r²SCAN+rVV10 run on supported In_4 cluster on hydroxylated α-Al2O3(0001) at a bridging-OH density of 15.3 nm⁻², prior to any reaction with the substrate (remark: this method missed its lab check) finished: energy of the heaped or upright form less the flat-lying form = 0.46 eV
PBEsol run on Ir_4 cluster on the clean TiC(100) surface, prior to any reaction with the substrate (remark: the same calculation in r2SCAN+rVV10 missed its lab check) finished: energy of the heaped or upright form less the flat-lying form = 1.20 eV
PBEsol run on a 6-atom Ta cluster on bare cubic TaN(100), distorted, unreacted with the surface (remark: the same calculation in r2SCAN+rVV10 missed its lab check; rests on an intact structure that is metastable against reacting with the surface; a soft, vacancy-free slab, unlike the real crystal) finished: energy of the heaped or upright form less the flat-lying form = 1.34 eV
RPBE run on a 6-atom Ir cluster on TiN(111), with a full layer of NH in the places of the next N, unreacted with the surface (remark: the same calculation in r2SCAN+rVV10 missed its lab check; a lower flat form between the capping groups may have been missed; a larger cell may hold a lower, longer shape; an idealized termination) finished: energy of the heaped or upright form less the flat-lying form = -1.10 eV
HSE06+D3(BJ)//r²SCAN+rVV10 run on cluster of 2 Sb atoms on Si(111) terminated by a single H on each top Si atom, prior to any reaction with the substrate (remark: the same calculation in r2SCAN+rVV10 missed its lab check; rests on an intact structure that is metastable against reacting with the surface) finished: energy of the heaped or upright form less the flat-lying form = 0.07 eV
PBEsol run on a 3-atom Ir cluster on bare β-Si3N4(0001), unreacted with the surface (remark: the same calculation in r2SCAN+rVV10 missed its lab check; the surface is metastable, as it has a lower form) finished: energy of the heaped or upright form less the flat-lying form = 2.00 eV
RPBE run on Cu(111)-supported Ta5 cluster, prior to any reaction with the substrate (remark: the same calculation in r2SCAN+rVV10 missed its lab check) finished: energy of the heaped or upright form less the flat-lying form = -0.63 eV
r²SCAN+rVV10 run on Sb_4 cluster on the clean AlN(10-10) surface, prior to any reaction with the substrate (remark: this method missed its lab check) finished: energy of the heaped or upright form less the flat-lying form = 1.26 eV
PBEsol run on 2-atom Sn cluster on α-cristobalite SiO2(101) with 4.9 F per 100 Å², prior to any reaction with the substrate (remark: the same calculation in r2SCAN+rVV10 missed its lab check; the flat form isn't level) finished: energy of the heaped or upright form less the flat-lying form = -0.01 eV
RPBE run on a 5-atom Au cluster on Ru(0001), with a full layer of H in fcc hollows, unreacted with the surface (remark: the same calculation in r2SCAN+rVV10 missed its lab check; rests on an intact structure that is metastable against reacting with the surface; the flat form isn't level) finished: energy of the heaped or upright form less the flat-lying form = -0.13 eV
PBEsol run on Co_6 cluster on the clean GaN(10-10) surface, prior to any reaction with the substrate (remark: the same calculation in r2SCAN+rVV10 missed its lab check; the flat form isn't level) finished: energy of the heaped or upright form less the flat-lying form = 0.04 eV
r²SCAN+rVV10 run on Rh4 cluster adsorbed on monolayer MoTe2, prior to any reaction with the substrate (remark: this method missed its lab check; the flat form isn't level) finished: energy of the heaped or upright form less the flat-lying form = -0.02 eV